formula & space group & case & theory & result \\
\hline
tetragonal TiCu2Pd & P4/mmm, No. 123 & - & r2SCAN & ρ 8.517 g/cm³; average nearest-neighbour interatomic distance 2.648 Å; mean bond length at the Pd site for 12-fold coordination 2.688 Å; mean bond length at the Cu site for 12-fold coordination 2.688 Å \\
Zr3TaN & Pm-3m & - & r2SCAN & ρ 8.569 g/cm³; average nearest-neighbour interatomic distance 2.434 Å; lattice parameter a 4.495 Å; average distance from the Zr site to its 2 nearest neighbors 2.247 Å \\
orthorhombic Sr2CdAu & Amm2, No. 38 & - & r2SCAN & ρ 6.233 g/cm³; average nearest-neighbour interatomic distance 3.146 Å; lattice parameter a 4.787 Å; unit-cell edge length b 4.509 Å; c-axis lattice parameter 11.96 Å; average distance from the Cd site to its 2 nearest neighbors 2.909 Å \\
tetragonal TiRh4 & I4/mmm, No. 139 & - & r2SCAN & ρ 10.81 g/cm³; average nearest-neighbour interatomic distance 2.656 Å; lattice parameter a 2.752 Å; c-axis lattice parameter 18.64 Å; average distance from the Ti site to its 12 nearest neighbors 2.690 Å \\
LaRuGa5 & P4/mmm & - & PBEsol & ρ 7.342 g/cm³; average nearest-neighbour interatomic distance 2.698 Å; lattice parameter a 4.358 Å; c-axis lattice parameter 7.010 Å; average distance from the Ru site to its 8 nearest neighbors 2.544 Å \\
rhombohedral Ta2PtAl3 & R-3m, No. 166 & - & r2SCAN & ρ 11.43 g/cm³; average nearest-neighbour interatomic distance 2.645 Å; lattice parameter a 5.148 Å; c-axis lattice parameter 12.11 Å; average distance from the Pt site to its 6 nearest neighbors 2.506 Å \\
LaNi2Ga2 & I4/mmm & - & r2SCAN & ρ 7.451 g/cm³; average nearest-neighbour interatomic distance 2.549 Å; lattice parameter a 4.227 Å; c-axis lattice parameter 9.871 Å; average distance from the Ni site to its 4 nearest neighbors 2.374 Å \\
rhombohedral CdHg4Zn3S8 & R3m, No. 160 & - & r2SCAN & ρ 6.066 g/cm³; average nearest-neighbour interatomic distance 2.433 Å; lattice parameter a 4.020 Å; c-axis lattice parameter 80.25 Å; average distance from the S site to its 4 nearest neighbors 2.481 Å \\
cubic Ta2TiIr & Fm-3m, No. 225 & - & r2SCAN & ρ 15.45 g/cm³; average nearest-neighbour interatomic distance 2.759 Å; lattice parameter a 6.373 Å; average distance from the Ti site to its 8 nearest neighbors 2.759 Å \\
A15 Ta3Sn & - & (001) plane strained biaxially by -1.2% & r2SCAN & ρ 15.01 g/cm³; average nearest-neighbour interatomic distance 2.694 Å; shortest bond length from Sn to its first coordination sphere 2.931 Å; longest Sn–neighbour distance in the first coordination sphere 2.971 Å; strain perpendicular to the (001) plane 1.034 % \\
orthorhombic InGa4Sb5 & Imm2, No. 44 & - & r2SCAN & ρ 5.543 g/cm³; average nearest-neighbour interatomic distance 2.671 Å; lattice parameter a 4.396 Å; unit-cell edge length b 21.99 Å; c-axis lattice parameter 6.214 Å; average distance from the Ga site to its 4 nearest neighbors 2.665 Å \\
tetragonal BeZnSe2 & P-4m2, No. 115 & - & PBEsol & ρ 4.932 g/cm³; average nearest-neighbour interatomic distance 2.296 Å; mean bond length at the Zn site for 4-fold coordination 2.416 Å; mean bond length at the Be site for 4-fold coordination 2.256 Å \\